Simulation summary

Within BLYP, Pt substituting for Cu in CoNiCuAl2 (P3m1) (1 in 6) (remark: doubtful: it includes the strain energy of another functional's geometry) is found to have a substitution energy of -1.03 eV.

Within PET-OMat-S (machine-learned potential), aluminum substituting for silicon (next to 2 Ge and 2 Si) in Ge3Si5 (P-4m2) (substitution level 1/20) is found to have a substitution energy of 0.42 eV.

Within PBEsol, iron substituting for gallium (next to 4 N) in Ga5AlN4P2 (R3) (substitution level 1/10) is found to have a substitution energy of 2.00 eV.

Vanadium substituting for molybdenum in MoAl12 (Im-3) (substitution level 1/4) was studied in HSE06 (remark: doubtful), where its substitution energy equals 0.62 eV.

Oxygen substituting for nitrogen in U2N2Te (I4/mmm) (substitution level 1/10) was studied in BEEF-vdW (remark: doubtful: it includes the strain energy of another functional's geometry), where its substitution energy equals -2.55 eV.

Within r2SCAN, antimony substituting for copper in Pt2CuAl (P4/mmm) (substitution level 1/8) is found to have a substitution energy of 1.65 eV.

Iridium substituting for platinum in NiAs-type PtSn (P63/mmc) (substitution level 1/16) was studied in r2SCAN, where its substitution energy equals 0.57 eV.

Tin substituting for niobium in orthorhombic KNbO3 (substitution level 1/8) was studied in LDA (remark: doubtful: it includes the strain energy of another functional's geometry), where its substitution energy equals 6.06 eV.